With PBEsol on HSE06 geometries, we obtain for interstitial O (charge 0; 6.2 Å into the amorphous SiO2 from the interface; nearest its centre are O at 0.0 Å, Si at 1.6 Å and Si at 1.6 Å) in a stack of o-HfO₂(100)/a-SiO₂ heterostructure (remark: atoms' shifts narrowly missed their lab check; one small model of the interface) an initial-state O 1s binding-energy shift caused by the defect (one atom 4.1 Å from the defect's centre, the higher in value of 2 sorts there) of 0.17 eV. With G0W0@r2SCAN + r2SCAN relaxation energies, we obtain for interstitial C in alpha-Si3N4 [P31c] (remark: a lower state may be missing; the host's gap may be too narrow; not converged with the cell's size; not checked against measurements) a transition level above valence band (+2/+1) of 1.77 eV, a transition level above valence band (+1/0) of 2.53 eV and a transition level above valence band (0/-2) of 3.50 eV. Calculations on the reaction HfCp(NMe2)3 → Hf(C5H5)(NMe2)2* + NMe2* (HfCp(NMe2)3 = (cyclopentadienyl)tris(dimethylamido)hafnium) at a full inhibitor layer of ethanethiol (bound by EtSH → C2H5S* + ½ H2; 6.1 per nm²), less one molecule per cell, on bare W(110) (1.48 nm² cell, gas at 10 Pa) with transition-state theory on optB88-vdW//r2SCAN+rVV10 (remark: not checked against measurements; from a constrained structure, not a true saddle; the inhibitors move aside, over an unknown barrier; with estimated vibrations) yield a log10 of the rate constant of the reaction from the adsorbed state in s⁻¹ (250 °C) of -23.5. With transition-state theory on ωB97M-V//r2SCAN+rVV10, we obtain for H2 adsorbed on amorphous MoO₃ with an OH density of 4.1 nm⁻², as a model of native Mo oxide (1.46 nm² surface unit cell, gas-phase pressure of 10 Pa) (remark: not checked against measurements; one patch of a glass that a learned potential made) a log10 of the equilibrium fractional coverage by the intact molecule, ignoring reactions (250 °C) of -7.9. Calculations on a homonuclear pair of neutral neon atoms in isolation (lowest-energy electronic solution found, head-on encounter, energy as ECM) with scalar-relativistic ωB97M-V (remark: the same calculation in r2SCAN missed its lab check on noble gases' repulsion below 80 eV) yield a distance of closest approach (at 1000 eV) of 0.3079 Å and a distance of closest approach (at 3000 eV) of 0.1763 Å. Calculations on Mo(110) with adsorbed SiBr(CH₃)₃ with optB88-vdW//rev-vdW-DF2 (remark: the same calculation in rev-vdW-DF2 missed its lab check on binding energies) yield a harmonic free energy of adsorption at 10 Pa (200 °C) of 0.32 eV, a harmonic free energy of adsorption at 10 Pa (300 °C) of 0.56 eV and a harmonic free energy of adsorption at 10 Pa (400 °C) of 0.79 eV. Calculations on polar orthorhombic (Pca21) Hf₀.₅Zr₀.₅O₂ with Y on 6.25% of the cation sites and Ta on 6.25% of the cation sites (all stresses relaxed to zero, one SQS model Hf₁₄Zr₁₄Y₂Ta₂O₆₄, homogeneous (not domain-wall) switching with polar and spacer layers swapped) with r²SCAN (remark: not checked against measurements; another path to the same state is lower) yield a switching barrier of 58.2 meV per formula unit. With RPBE on rescaled r2SCAN geometries, we obtain for a freestanding 0.17-nm-thick (010)-oriented thin film of orthorhombic NiSi (nickel silicide) [Pnma] (1-atomic-layer slab) (remark: not checked against measurements; as cut, the layer is separate chains rather than a bonded sheet; partly reconstructed from the ideal cut) an excess energy over the bulk crystal (0 K) of 1.621 eV/atom and an excess energy per nominal surface area (0 K) of 1.77 J/m². With r2SCAN+rVV10, we obtain for aluminum-doped wurtzite Zn₀.₆₇Mg₀.₃₃O (4.17% of the cation sites) with 2.08% compensating cation vacancies (σ = 0, single SQS configuration, Zn₂₉Mg₁₆Al₂O₄₈) (remark: this method missed its lab check) an optical permittivity perpendicular to c of 3.56 and an optical permittivity along c of 3.62. Calculations on a surface O atom (bonded to 2 H and Zr; donating an H bond to Br; 1.0 Å above the adsorbate-free surface's top heavy atom) beside reacted HBr (split into Br (on Zr) and H (on O)) on hydroxylated monoclinic ZrO2(-111), with 4.5 bridging OH per nm² (coverage 0.75 per nm²) with r2SCAN ΔSCF on r2SCAN+rVV10 geometries (remark: its lab check passed, but had no case like this; other products may be lower) yield a core-level O 1s binding energy (from the vacuum level of the adsorbate-free surface, calibrated to one measured line) of 538.37 eV, a core-level O 1s binding-energy shift (relative to the substrate's own line) of 3.71 eV, an initial-state part of the O 1s shift (relative to the substrate's own line) of 1.78 eV and a final-state (screening) part of the O 1s shift (relative to the substrate's own line) of 1.93 eV. Calculations on antipolar orthorhombic (Pbca) Hf0.25Zr0.75O2 with uncompensated vacancies on 1.56% of the O sites (stress-free, one quasi-random Zr24Hf8O63 cell) with r2SCAN+rVV10 yield a volume per cation site of 33.39 Å³. With r²SCAN, we obtain for the Sc_Sn defect in rutile O₂Sn (charge -1, atom: Sn with 6 O at 2.04 to 2.08 Å, 3.2 Å from the defect) a Bader charge of Sn (ground state) of 2.57 e and a change in the Bader charge of Sn (from the perfect crystal) of -0.01 e.